* HfO2(001) (monoclinic, clean surface), Hf atom (bonded to 4 N, and to 2 O of the surface) of intact adsorbed Hf(NMe2)4, 0.95 nm⁻² coverage: HSE06 ΔSCF on r2SCAN+rVV10 geometries (remark: its lab check passed, but had no case like this; the surface is metastable, as it has a lower form; partly dissociated, with a bond stretched by over 18%; includes a rearrangement of the slab; less sure for a transition metal in a compound) Hf 4f7/2 chemical shift referenced to the substrate's own Hf 4f7/2 line -1.08 eV